First-principles data

a free-standing (11-20) film of 6 cation layers cut from α (corundum, R-3c) Ga2O3, indexed on a 5.0 × 5.0 × 13.4 Å cell, with 2 H2O taken up on each face per 39 Å² cell | r2SCAN+rVV10 (remark: not checked against measurements) | energy relative to the bulk β (C2/m) phase and free H2O at 0 K 81.0 meV per cation | energy of the crystal that it was cut from relative to the bulk β (C2/m) phase -1.3 meV per cation